Calculated properties

At the r2SCAN level, η-Ti3N2 shows a resistivity at 300 K (a) of 51 μΩ cm and a resistivity at 300 K (c) of 30 μΩ cm.
At the r2SCAN level, La5Sb3Br (P63/mcm) shows a resistivity at 300 K (a) of 140 μΩ cm and a resistivity at 300 K (c) of 42 μΩ cm.
According to PBEsol + spin-orbit coupling, the Ti-Nb-Ir compound TiNb5Ir2 (P-4m2, #115) has a resistivity at 300 K (a) of 27 μΩ cm and a resistivity at 300 K (c) of 24 μΩ cm.
At the r2SCAN level, RuDyAsO (P4/nmm, #129) shows a resistivity at 300 K (a) of 19 μΩ cm and a resistivity at 300 K (c) of 1600 μΩ cm.